Calculated properties

Pb4Cu(SO4)2(OH)6 (P-1) by DFT-r2SCAN => electron m* at 11° relative to [011] 20 m_e, conduction-band effective mass at 12° from the a axis 44 m_e
Cl6CrCsMg (P312) by r2SCAN+U+rVV10 => mean net atomic charge of Cs from Bader analysis 0.90 e, mean net atomic charge of Mg from Bader analysis 1.74 e, mean net atomic charge of Cr from Bader analysis 1.68 e, mean net atomic charge of Cl from Bader analysis -0.72 e